Computed values

At the r²SCAN level, the (11-20) surface of CsTlTe (space group P3m1) (7.5 Å film) shows an electron affinity χ of 2.08 eV.

According to optB86b-vdW, the (110) Ge1 Si2 Sn1 surface (space group Fmm2, #42) (13.0 Å film, hydrogen-capped) has an ionisation energy of 4.55 eV.

At the HSE level, a (11-20)-oriented slab of Al3 Cu1 Ni1 (about 8 Å thick, with Co for the outermost Al) shows a calculated band gap Eg of 0.00 eV.

According to WC, a free-standing 2D crystal of Hf2 S10 Sn1 Ti2 has a calculated width of the largest electronic gap close to EF of 0.612 eV and a calculated energy gap between occupied and unoccupied states of 0.612 eV.

According to WC, Cd3 Mg1 S3 Te1 (space group Cm, #8) has a calculated width of the largest electronic gap close to EF of 0.487 eV and a calculated energy gap between occupied and unoccupied states of 0.487 eV.

According to r²SCAN, a neutral vacancy on the P sublattice in P1 Pd8 Zn2 (space group P4/mmm, #123) (44-atom cell) has an average DOS within approximately ±0.4 eV of the Fermi level of 0.705 states/eV per atom.

At the HSE level, a neutral N interstitial in Pt3Ag (space group P-6m2) (36-atom cell, Pt-rich) (remark: doubtful: it includes the strain energy of another functional's geometry) shows an energy of formation of 2.95 eV.

At the GGA-PBEsol level, a Cr-for-vanadium substitution in Si6 Ti1 V2 (space group C222, #21) (1 in 8) shows a substitutional energy of 0.57 eV.

At the r²SCAN level, the (100) surface of Ti3PdAl2 (space group Cmmm) (9.5 Å film) shows a work function of 4.04 eV.

At the vdW-DF level, Lu2Ir2O7 (space group Fd-3m) shows an average DOS within approximately ±0.4 eV of the Fermi level of 0.461 states/eV per atom.

According to HSE, neutral antisite Pd on the Mg sublattice (site 4 of 4) in Mg3 Pd1 (space group P6₃cm, #185) (24-atom cell, Pd-rich) (remark: doubtful: it includes the strain energy of another functional's geometry) has an energy of formation of -1.53 eV.

According to HSE12, Ba1 Cu1 Sn3 (space group I4mm, #107) has a calculated band gap Eg of 0.00 eV.

At the SCAN+rVV10 level, GaMoO4F (space group P4/nmm) shows a calculated band gap Eg of 3.35 eV.

According to r²SCAN, an In-for-Cd substitution in Cd1 F7 Tl1 Zr1 (space group Cmcm, #63) (1 in 4) has a substitutional energy of 1.21 eV.

According to r2SCAN+SOC, the (100) Ge2 Ta2 Ti1 surface (space group P4/mbm, #127) (13.4 Å film) has a work function of 4.32 eV.

According to GW (G0W0 from PBEsol), the (11-20) Cd1 S2 Se1 Zn2 surface (space group R3m, #160) (3.9 Å film) has a calculated band gap Eg of 4.73 eV.

According to HSE12s, Nb1 S4 W1 (space group P1, #1) has an average DOS within approximately ±0.4 eV of the Fermi level of 0.341 states/eV per atom.

According to r²SCAN, a Se-for-As substitution (site 2 of 3) in Al3 As3 In4 P4 (space group Cm, #8) (1 in 9) has a substitutional energy of 0.50 eV.

According to GGA-PBEsol, the (11-20) In1 Sc1 Se2 surface (space group R-3m, #166) (9.6 Å film) has a γ_surf of 0.64 J/m2.

According to r²SCAN, Hf2 Nb1 O8 Ta1 (space group Cmm2, #35) has an average DOS within approximately ±0.4 eV of the Fermi level of 0.556 states/eV per atom.

At the GGA-PBEsol level, Lu4Sn3GeO14 (space group R-3m) shows a V/N of 12.0 Å³ per atom.

At the GGA-PBEsol level, the (110) antifluorite dimagnesium germanide surface (9.0 Å film) shows a γ_surf of 0.83 J/m2.

At the GGA-PBEsol level, the (010) Hg1 I4 Sn1 Tl2 surface (space group C2/m, #12) (11.6 Å film) shows a γ_surf of 0.19 J/m2.

According to rVV10, a Zr-for-Ti substitution in CdI2-type titanium(IV) telluride (1 in 9) has a substitutional energy of -0.46 eV.

According to r²SCAN, the (110) Hf3 Rh2 Ta1 surface (space group P4/mmm, #123) (6.9 Å film) has a work function of 4.14 eV.

According to GGA-PBEsol, the (010) Al3 As2 In2 P3 surface (space group Cm, #8) (8.1 Å film) has a γ_surf of 0.75 J/m2.

At the GGA-PBEsol level, Mo1 Ta5 (space group P-3m1, #164) shows an elastic modulus C33 of 297.7 GPa, an elastic modulus C44 of 73.80 GPa, a ν_VRH of 0.359, a polycrystalline longitudinal sound velocity of 4.373 km s⁻¹, a transverse elastic wave velocity in the polycrystal of 2.048 km s⁻¹ and a Debye temperature ΘD from the average sound velocity of 265.9 K.

According to r2SCAN+rVV10, the (101) surface of CaRhSb2 (space group P4/nmm) (7.9 Å film) (remark: doubtful) has an average DOS within approximately ±0.2 eV of the Fermi level of 0.232 states/eV per atom.

According to HSE12, Ag1 Cu1 Hg1 Sn1 Te4 (space group C2, #5) (remark: doubtful: it includes the strain energy of another functional's geometry) has an excess enthalpy over a mechanical mixture of I-42m Cu₂HgSnTe₄ and I-42m Ag₂HgSnTe₄ of -0.472 meV per atom.

At the MACE-MPA-0 (machine-learned potential) level, the neutral Ge self-interstitial in Ge1 I1 La1 (space group P-3m1, #164) (24-atom cell, from the pure elements) (remark: doubtful: it includes the strain energy of another functional's geometry) shows an energy of formation of 2.47 eV.

According to GGA-PBEsol, a neutral vacancy on the Ca sublattice in Au1 Ca1 Zn3 (space group C2/c, #15) (30-atom cell) has an average DOS within approximately ±0.4 eV of the Fermi level of 0.415 states/eV per atom.

According to r²SCAN, CaRu2BSnSi (space group P4mm) has a V/N of 16.6 Å³ per atom.